Crystal	Space group	Case	Functional	Seebeck coefficient at 300 K (doping 1e+18 per cm³) [μV/K]	Seebeck coefficient at 300 K (doping 1e+19 per cm³) [μV/K]	Seebeck coefficient at 300 K (doping 1e+20 per cm³) [μV/K]
ZnMg<sub>2</sub>N<sub>2</sub>	C2/m	mobile electrons	HSE06+SOC	-308	-132	-36